Computed values

PBEsol on HSE06 geometries predicts that an O vacancy (charge 0; 2.5 Å into the amorphous SiO2 from the interface at the Ga face (0001) of GaN; nearest its centre are Si at 1.4 Å, Si at 1.4 Å and O at 2.1 Å) in a stack of SiO2/GaN structure with polar interfaces (remark: atoms' shifts narrowly missed their lab check; one small model of the interface) has an initial-state O 1s BE shift due to the defect for the atom with the 2nd highest of 3 distinct values 2.6 Å from its center of 0.05 eV, a defect-induced O 1s BE shift without final-state effects (one atom 2.6 Å from the defect center, maximum signed value of the 3 site types there) of 0.11 eV, an initial-state shift in the 1s binding energy of one oxygen atom caused by the defect centered 3.0 Å away of 0.10 eV, an initial-state shift in the 2p binding energy of one silicon atom caused by the defect centered 3.3 Å away of 0.06 eV, an initial-state shift in the 2p binding energy of one silicon atom caused by the defect centered 3.4 Å away of -0.12 eV and an initial-state shift in the 1s binding energy of one oxygen atom caused by the defect centered 3.5 Å away of 0.06 eV. ωB97M-V with measured sublimation enthalpies gives the reaction RuCp2(g) + 15/2 O3(g) → Ru(s) + 10 CO2(g) + 5/2 H2(g) + 5/2 H2O(g) (remark: this method missed its lab check) a change in enthalpy on reaction, ΔH, at 298 K of -62.70 eV. LC-ωPBE-D3(BJ)/SMD//B3LYP-D4 gives hydrolytic cleavage of the silicon–oxygen bond of the SiO2 model compound Si(OH)3-OSi(OH)3 by H3O⁺ in aqueous acid (6 further explicit waters, etchant at 1 mol/L, associative path) (remark: this method missed its lab check; probably too high, as the hydronium must stay beside the bond) a Gibbs free energy of the reactant complex relative to the separated reactants at 25 °C of 11.6 kJ mol⁻¹, a relative Gibbs energy of the intermediate adduct (25 °C, separated reactants taken as zero) of 58.8 kJ mol⁻¹, a ΔG_TS2 (Si-O breaking + 2 H transfers, T = 25 °C, relative to the free reactants) of 77.9 kJ mol⁻¹ and a ΔG_PC relative to isolated reactants (T = 25 °C) of 32.7 kJ mol⁻¹. r2SCAN+rVV10 predicts that polar orthorhombic Hf0.5Zr0.5O2 (space group Pca2₁) ((011) film at -3% biaxial strain, one quasi-random Hf16Zr16O64 cell, lowest unconstrained path found for polarization reversal in 32 formula units) (remark: not checked against measurements; the path passes a structure below both polar states) has a polarisation switching barrier of 15.7 meV per formula unit. DFT-HSE06 gives the manganese-lithium pair (Mn_Ga–Li_Ga) in wurtzite gallium nitride (in its lowest form at each charge) (remark: not checked against measurements) a ΔE^f (q = -1, E_F = E_v, hydrostatic, ΔV/V_0 = -1.5%) of 6 meV, a ΔE^f (q = -1, E_F = E_v, hydrostatic, ΔV/V_0 = +1.5%) of -17 meV, a change in defect formation energy at -2% biaxial strain in the (001) plane for charge state -1, with the Fermi level at the VBM of 13 meV, a change in defect formation energy at +2% biaxial strain in the (001) plane for charge state -1, with the Fermi level at the VBM of -257 meV, a strain-induced shift in formation energy for the lowest-energy defect orientation, uniaxial stress along [100], -1% strain, q = -1, E_F = E_VBM of -50 meV and a strain-induced shift in formation energy for the lowest-energy defect orientation, uniaxial stress along [100], +1% strain, q = -1, E_F = E_VBM of -80 meV. HSE06 ΔSCF on r2SCAN+rVV10 geometries predicts that an O atom (in C4H10O2Sb; bonded to C and Sb; accepting an H bond from O; one of 2 alike) of the adsorbed product of the step O-H* + Sb(OEt)3 → O-Sb(OEt)2* + EtOH on hydroxylated α-Al2O3(0001), with 15.3 bridging OH per nm² (coverage 0.73 per nm²) (remark: not checked against measurements; the product may have lower forms; less sure, as electrons probably drifted into a level that the hole pulls down) has a core-level O 1s binding-energy shift (relative to O bonded to C and Sb in gaseous Sb(OEt)3) of -1.59 eV. LAK on r2SCAN geometries predicts that an O atom (bonded to 1 In, 1 Ga and 2 Zn at 1.84 to 2.37 Å) in amorphous In-Ga-Zn-O (In:Ga:Zn = 2:3:1) (defect-free, quenched sample 6) (remark: such values missed their lab check; a learned potential made the glass) has a nuclear quadrupole coupling constant C_Q of ¹⁷O of -2.75 MHz. rev-vdW-DF2 predicts that the reaction Si2H6* + Cl* → SiH3SiH2* + HCl* on Ni/Si-terminated NiSi(111) precovered with 6.9 Cl per nm² (1.16 nm² cell) (remark: this method missed its lab check on clean surfaces' barriers; the surface itself rearranges; it binds differently on the clean surface) has an E_TS(covered) − E_TS(clean), both relative to the gas phase of 0.76 eV. rev-vdW-DF2 gives iridium replacing one host atom in the outermost plane of the titanium (0001) surface (remark: this method missed its lab check on pure metals; magnetic, but relaxed without spin) an E_f(Ir_Ti) with respect to solid Ir and Ti of -1.65 eV and a segregation energy E_seg with respect to the same type of site at a depth of 4.5 Å (negative if this site is favoured) of -0.16 eV. harmonic transition-state theory on r2SCAN+rVV10//rev-vdW-DF2 predicts that MoBr4* + H* → MoBr3* + HBr* on Mo/Si-terminated tetragonal MoSi2(110) (remark: the same calculation in rev-vdW-DF2 missed its lab check on barriers; the saddle is only one stage's, and another may be higher; DFT didn't follow the whole path; the saddle is mainly another motion than the bond's breaking) has a log10 of the forward rate constant in s⁻¹ at 200 °C, per site at unit coverages of -7.9, a log10 of the forward rate constant in s⁻¹ at 300 °C, per site at unit coverages of -4.2, a log10 of the forward rate constant in s⁻¹ at 400 °C, per site at unit coverages of -1.6 and a common logarithm of the rate constant of the back reaction in s⁻¹ per site, at 300 °C and unit coverages of 11.0. RPBE gives Co_W at the (114)[1-10] symmetric tilt grain boundary in C11b WSi2 (one solute atom per 0.82 nm²) (remark: not checked against measurements) an impurity segregation energy at the most favourable site with respect to a substitutional lattice site in bulk WSi2 (negative = exothermic) of -1.68 eV. r2SCAN with semicore states gives a Zn atom (bonded to 4 O at 1.89 to 2.22 Å) in amorphous Ga-Zn-O with Ga:Zn = 1:1 (defect-free, quenched sample 7) (remark: such values missed their lab check; a learned potential made the glass) an electric quadrupole interaction constant C_Q(⁶⁷Zn) of 48.7 MHz. r2SCAN on r2SCAN+rVV10 geometries predicts that a surface Hf atom (bonded to 5 F and 2 O, and to O of the adsorbate; 1.2 Å below the adsorbate-free surface's top heavy atom) beside adsorbed atomic O on monoclinic HfO2 (-111) surface after fluorination (18.3 × 10¹⁴ F atoms/cm²) (coverage 0.76 per nm²) (remark: the surface is metastable, as it has a lower form; a bond of the surface opens) has an atoms-in-molecules (AIM) charge on Hf in the ground state of 2.77 e and a Bader charge of Hf with the core hole (hole charge included) of 2.98 e. r2SCAN-D4//ωB97X-D3(BJ) gives the encounter complex in the gas-phase silyl-transfer reaction between AlCl3 and Si2Cl6 yielding Al(SiCl3)Cl2 and SiCl4 (singlet) (remark: not checked against measurements) a 298 K enthalpy referenced to the isolated reactants of -29.2 kJ mol⁻¹. r2SCAN with a full core hole predicts that an O atom (neighbours Ga at 1.89 Å (which has 5 O), Ga at 1.94 Å (6 O), In at 2.10 Å (6 O)) in amorphous In-Ga-Zn oxide (In:Ga:Zn = 1:4:1) (defect-free, quenched sample 4, 1 eV broadening, energy scale calibrated to ZnO's measured peak) (remark: such values missed their lab check; a learned potential made the glass) has a photon energy at which the O K-edge absorption cross section first reaches 0.25 Mb of 532.20 eV, a center of mass of the O K-edge XAS spectrum between 528 and 548 eV of 538.78 eV, a location of the 1st of 3 maxima in the O K-edge absorption cross-section of 533.9 eV, a position of the 2nd of 3 oxygen K-edge absorption peaks of 539.5 eV and a photon energy at the 3rd of 3 O K-edge absorption maxima of 541.7 eV. r2SCAN+rVV10 gives Ga2S2Se monolayer, α-In2Se3 structure, sulfur-gallium-selenium-gallium-sulfur from the bottom (in a form with sixfold metals and the middle anion centred (AbCaB), on the polar form's lattice) (remark: not checked against measurements) a relative energy with respect to the polar structure of 316.81 meV per 5-atom cell. r2SCAN with semicore states gives an O atom (bonded to 2 In and 2 Ga at 1.94 to 2.24 Å) in amorphous In-Ga oxide (In:Ga = 1:1) (defect-free, quenched sample 5) (remark: such values missed their lab check; a learned potential made the glass) a nuclear quadrupole coupling constant C_Q of ¹⁷O of 3.39 MHz. r2SCAN+rVV10 gives one triplet O2 molecule in borosilicate glass with four B to 15 Si (modelled as Si30B8O72) (at one cell's bottleneck, in a ring of 8 Si, 2 B and 10 O atoms, centred 1.85 Å from the nearest atom of the undisturbed glass, closest contact O to O 2.44 Å, at the transition state) (remark: the glass is a bond-switching model; the search can miss sites where the gas takes an electron or reacts) a harmonic vibrational frequency of the guest's highest mode with the glass atoms frozen of 1620 cm^-1, a guest harm. vib. freq. (2nd highest, glass fixed) of 280 cm^-1, a harmonic vibrational frequency of the guest's 3rd highest mode with the glass atoms frozen of 260 cm^-1, a 4th highest harmonic frequency from the guest-only partial Hessian of 120 cm^-1 and a 5th highest harmonic frequency from the guest-only partial Hessian of 80 cm^-1. r2SCAN on r2SCAN+rVV10 geometries predicts that one H2O molecule in a-ZrSiO4 (at one cell's bottleneck, in a ring of 4 Zr, 3 Si and 7 O atoms, centred 2.29 Å from the nearest atom of the undisturbed glass, closest contact H to O 1.90 Å) (remark: not checked against measurements; a learned potential made the glass; for the intact gas, which may also react with the glass) has an activation energy for permeation, from the gas phase to the top of the easiest path through the glass of 0.00 eV and a diffusion activation energy E_D (maximum along the most favourable pathway through the glass, measured from the most stable site) of 1.07 eV. rev-vdW-DF2//r2SCAN+rVV10 predicts that the reaction S(g) → S(surface) on initially bare Nb(110), after adsorbing 1.1 S per nm² (0.92 nm² cell) (remark: r2SCAN+rVV10 missed its lab check) has a ΔE_r averaged over coverage from 0 to this value of -6.61 eV. RPBE//rev-vdW-DF2 gives SiH3SiH2 adsorbed on Ni-terminated δ-Ni2Si(100) (axes b < a < c) precovered with 22.9 Ni per nm² (1.05 nm² cell) (remark: the same calculation in rev-vdW-DF2 missed its lab check on clean surfaces; a pose with a barely broken bond is lower; an adsorbed state may be short-lived; a bond is so stretched that an adsorbate may be little more than its pieces) an adsorption energy difference from the bare surface (positive if weaker) of -0.03 eV. a mean-field microkinetic model on r2SCAN+rVV10//rev-vdW-DF2 (worse than guessing on published processes) gives thermal ALD of ScSi on Sc/Si-terminated ScSi(010) (axes c < a < b) from ScCp3, then SiCl4, then H2 (doses: 10 Pa for 2 s then 100 Pa for 10 s then 100 Pa for 10 s, with 5 s purges) (remark: this model missed its lab check; the model has no silicide that is richer in Si; the precursor already loosens a ligand as it lands; the model has no sink for the precursor's carbon, so any that stays limits growth; some by-products' volatility is assumed; saturation is unsure, as dense layers rebuild the surface; no growth of ScSi, with solid C favoured; that may be false, as this functional puts deposition too far uphill) a net areal density of Sc atoms added per cycle at 300 °C of 0.00 atoms/nm² and a net areal density of Sc atoms added per cycle at 400 °C of 0.00 atoms/nm². rev-vdW-DF2 predicts that CH3O adsorbed on Mo(321) precovered with 2.4 (Cp) per nm² (1.67 nm² cell) (remark: this method missed its lab check on clean surfaces; the layer has a lower arrangement that the search missed; the clean surface's cell may differ in width) has an adsorption energy difference from the bare surface (positive if weaker) of 0.37 eV. r2SCAN+rVV10 gives a tetragonal P4mm BaTiO3(001) ferroelectric capacitor with Pt(001) electrodes under short-circuit boundary conditions (17 cation planes thick, ending in TiO2, fcc Pt strained to fit the film, abrupt single-domain model, with Sn in place of all the outermost cations at its top interface, polarized toward the top interface, planes counted from the interface that the polarization points away from) (remark: not checked against measurements) a g(E_F) for cation layer 7 of 5.7e-06 per eV per cation, a g(E_F) for cation layer 8 of 6.7e-08 per eV per cation, a g(E_F) for cation layer 9 of 1.5e-06 per eV per cation, a g(E_F) for cation layer 10 of 9.1e-08 per eV per cation, a g(E_F) for cation layer 11 of 1.8e-05 per eV per cation and a g(E_F) for cation layer 12 of 4.6e-06 per eV per cation.